hydrogen-terminated silicon (111) surface (one H per topmost atom) after uptake of 1.7 HF per square nanometer, recoil ejection of H from the surface, topmost H, bonded to 1 surface Si atom, initial velocity along the outward normal, 1.15 nm² supercell, T = 0 K by r2SCAN molecular dynamics (remark: this method missed its lab check on differences between elements' cohesive energies) -> threshold recoil energy 4.36 eV, threshold recoil energy normalized to the frozen-atom removal energy 1.12
PtAl₂ intermetallic (Fm3̄m, No. 225), isolated [110] nanowire with a diameter of 1.14 nm, made, 25 atoms/cell, cell formula Al₁₆Pt₉ by PBEsol + non-self-consistent spin-orbit coupling on rescaled r2SCAN geometries -> electronic density of states at the Fermi energy, N(EF) 0.298 states/(eV atom)